First-principles data

Crystal, Symmetry, Case, Method, Remark, Result
an isolated pair of neutral S and Ag atoms, -, "lowest electronic state found, head-on collision, by centre-of-mass energy", scalar-relativistic CCSD(T), not checked against measurements, r_min(E = 1 eV) 1.762 Å; r_min(E = 3 eV) 1.671 Å; r_min(E = 10 eV) 1.494 Å; r_min(E = 30 eV) 1.272 Å; r_min(E = 100 eV) 1.012 Å; r_min(E = 300 eV) 0.794 Å
BF3 on the fully Si–OH terminated 4H-SiC(0001) surface, -, "molecular adsorption, coverage 1.02 nm⁻²", HSE06-D3//r2SCAN+rVV10, not checked against measurements; an idealized termination, "adsorption energy, negative when adsorption is favourable -0.44 eV"
an intermediate of the gas-phase ligand exchange WF6 + TiCl4 → WClF5 + TiCl3F, -, "singlet, with both the old and the new bonds", PBE0-D3(BJ)//ωB97X-D3(BJ), not checked against measurements, H − H(separated reactants) at 298 K 56.6 kJ mol⁻¹
"threefold-coordinated Si with two O and one Si neighbours and an unpaired dangling bond, near the SiO2/Si(001) interface (model 2)", -, "0.9 Å into the amorphous SiO2 from interface 1, total charge 0, reaction: Si• + HF → Si-F + H", RPBE + transition-state theory with a kT/h prefactor, "one path at one site in one model; a route with other bond changes is lower; the released atom ends up bonded, not free; an end point may not be fully relaxed; more than one step, with one saddle converged; not checked against measurements", "lg(k_f/s⁻¹), ZPE-corrected, at 125 °C 4.5; lg(k_f/s⁻¹), ZPE-corrected, at 400 °C 8.1"
Ni diffusion within the Σ5 symmetric tilt grain boundary with (210) boundary plane and [001] tilt axis in fcc Ag, -, -, DFT-r2SCAN, this method missed its lab check; may depend on the cell's width, energy barrier for Ni interstitial or interstitialcy migration along [001] 0.74 eV; energy barrier for Ni interstitial or interstitialcy migration along [1-20] 0.81 eV
O adlayer on the Si-terminated Mo5Si3(110) surface, -, 1.01 nm² surface supercell, RPBE//rev-vdW-DF2, not checked against measurements; lies above a mixture of thinner and denser layers in rev-vdW-DF2, "mean reaction energy per adsorbate for forming the adlayer from O2(g), at 11.9 nm⁻² -2.93 eV"
purple plague (AuAl2), Fm-3m, "averaged over orientations, single crystal with fully diffuse surfaces", PBEsol + a Boltzmann size-effect model, not checked against measurements; its bulk resistivity comes from a calculation that missed its lab check, resistivity of a 5 nm wide square wire at 295 K 25.5 uOhm cm; resistivity of a 10 nm wide square wire at 295 K 15.6 uOhm cm; resistivity of a 20 nm wide square wire at 295 K 10.6 uOhm cm; resistivity of a 50 nm wide square wire at 295 K 7.56 uOhm cm
ZnCl2* → ZnCl* + Cl* on Rh(111) already carrying 11.9 × 10¹⁴ Zn adatoms/cm², -, 1.01 nm² surface supercell, RPBE//rev-vdW-DF2, "this method puts whole depositions too far uphill; the surface itself rearranges; an adsorbed state may be short-lived; the layer rearranges into a higher form than its reference, and a lower one may exist", reaction energy at infinite separation of the adsorbed species -0.14 eV
cubic gallium arsenide, -, "Re_Ga, net magnetization 1 μB (q = +1), 0 μB (q = 0)", HISS, such values missed their lab check, "structural relaxation energy of the q = +1 state from the atomic positions of the q = 0 state 0.08 eV; dimensionless Huang–Rhys coupling constant S for the defect relaxing in charge state +1 from its charge 0 geometry 3.4; energy of the effective phonon mode at charge +1, 1D configuration coordinate for the +1/0 transition 21 meV; structural relaxation energy of the q = 0 state from the atomic positions of the q = +1 state 0.08 eV; dimensionless Huang–Rhys coupling constant S for the defect relaxing in charge state 0 from its charge +1 geometry 3.4; energy of the effective phonon mode at charge 0, 1D configuration coordinate for the +1/0 transition 22 meV"
reaction Ir(CH3C(O)CC(CH3)O)(acac)2* → Ir(acac)2* + CH3C(O)CC(CH3)O* on Ir(111), -, acac: acetylacetonate, r2SCAN+rVV10//rev-vdW-DF2, the same calculation in rev-vdW-DF2 missed its lab check, "intrinsic activation energy of the surface step, from the adsorbed reactant 0.75 eV"
"the aqueous conversion of [Cu(C3H2O4)2(H2O)]³⁻ (T-shaped, singlet, ligand bound by 2 carboxyl O) to [Cu(C3H2O4)2(H2O)]³⁻ (tetrahedral, singlet, ligand bound by 3 carboxyl O)", -, "ligand, in any protonation state: malonate", LC-ωPBE-D3(BJ)/SMD//B3LYP-D4 with no outer waters, not checked against measurements, standard ΔG at 25 °C 3.4 kJ mol⁻¹
"amorphous SiO2 with a methylated surface, used as a model of SiOCH, having 2.8 Si-CH3 and 1.4 OH per square nanometer", -, "H2 adsorbed on a full inhibitor layer of CF3COOH (bound by CF3COOH + OH* → C2O2F3* + H2O; 0.7 per nm²), 1.45 nm² surface unit cell", HSE06-D3(BJ)//r2SCAN+rVV10, r2SCAN+rVV10 missed its lab check on layers' densities and losses; one patch of a glass that a learned potential made; the slab may have a lower form, molecular ΔE_ads (negative for binding) -0.11 eV